Compound, Symmetry, System, Functional, Result, expt.
L12 FePd3, -, -, DFT (PBEsol), lattice parameter along the a axis 3.826 Å, "a = 3.852 Å (AuCu3 type, 296 K, ordered, about 12% Pd on Fe sites, neutron powder diffraction)"
ordered In0.5Al0.5S, C2/m, "I substitutional on S (2-fold site), 1 in 16", PET-OMat-S (machine-learned potential), energy of substitution 0.77 eV, -